Calculated properties

Task: estimate the HSE result for Al₂Rb₂Se₃S in P1 (at 4 gigapascals).
Answer: computed energy band gap 4.13 eV

Task: estimate the rVV10 result for tetradymite-type Bi₂Te₂Se in R3̄m (+4.5% axial strain in the [112̄0] direction).
Answer: computed energy band gap 0.00 eV
Measurements on unstrained Bi2Te2Se (R-3m) find a band gap of 0.3 eV.

Task: estimate the LDA result for Ag₂Rh₄Sc₂B in I4/mmm (at the lattice parameters of Sc₂Rh₄Cu₂B).
Answer: computed energy band gap 0.00 eV

Task: estimate the sX-LDA result for NbTa₃Zr₂N₂ in P4mm.
Answer: computed energy band gap 0.00 eV

Task: estimate the r²SCAN result for MnO in Cm (at 8 gigapascals) (remark: doubtful).
Answer: computed energy band gap 0.58 eV
Measurements on MnO (Fm-3m) at ambient pressure find a band gap of 3.7 eV.

Q: What does HSE give for Sn₂Si₅C in I4̄ (+3.6% (001) biaxial strain, out-of-plane dimension fixed)?
A: The computed energy band gap is 0.61 eV.

Q: What does rev-vdW-DF2 give for chalcostibite CuSbS₂?
A: The computed energy band gap is 0.71 eV.
In experiments on it, the band gap is 1.5 eV.

Task: estimate the PBEsol+D3 result for NaCl in R3m.
Answer: computed energy band gap 4.92 eV
When NaCl (Fm-3m) is measured, the band gap is 9.0 eV (approximate value).